Computed values

La2Ni3Ga (P-6m2)
functional: DFT-HSE06
computed band gap Eg: 0.00 eV

Sc2Se3 (C2/c)
functional: evGW0@r2SCAN
computed band gap Eg: 1.90 eV
measured: Sc2Se3 (Fddd): band gap = 2.13 eV

LaSc₂In₃Te₆ (Cm)
functional: DFT-PBEsol
computed band gap Eg: 0.00 eV

NbV₂Zn₃ (C2/m)
functional: DFT-PBEsol
computed band gap Eg: 0.00 eV